DFT results

At the MS2 level, Sn substituting for Ge (next to 6 Pd and 3 Ti) in TiPdGe [P-62m] (1 in 9) (remark: doubtful: it includes the strain energy of another functional's geometry) shows a ΔE_sub of 0.77 eV. At the LDA level, Fe_Ni (site 5 of 5) in Ni₅Pt₃Si₈ [Pm, monoclinic] (1 in 10) (remark: doubtful: it includes the strain energy of another functional's geometry) shows a ΔE_sub of -0.35 eV. At the RPBE level, Au_Cd in CdZnGe₂P₄ [I-4, tetragonal] (1 in 4) (remark: doubtful: it includes the strain energy of another functional's geometry) shows a ΔE_sub of 1.04 eV. At the PBEsol level, Ga_Pd in face-centered cubic palladium (1 in 27) shows a ΔE_sub of -2.20 eV. According to r²SCAN+SOC, Zn_Si in VSi₂ (vanadium disilicide) [P3₁12, trigonal] (1 in 18) (remark: doubtful: it includes the strain energy of another functional's geometry) has a ΔE_sub of 0.97 eV. According to PBEsol, Y substituting for Tb in TbLaCo4 [F-43m] (1 in 4) has a ΔE_sub of 0.24 eV. According to SevenNet-l3i5+D3(BJ) (machine-learned potential), Si_Sb in pyrargyrite silver thioantimonite [R3c, rhombohedral] (1 in 4) has a ΔE_sub of -0.28 eV. At the PET-MAD-S 1.6 (machine-learned potential) level, Cd substituting for In in InAlPSb [P3m1] (1 in 9) shows a ΔE_sub of 0.18 eV.